r²SCAN+U run on Ni₁₉O₂₁ [C2/m] (remark: the magnetic order is undecided) finished: magnetic moment = 0.07 μB per atom
DFT (r2SCAN) run on Li4SiO4 [Cm] finished: calculated band gap = 6.08 eV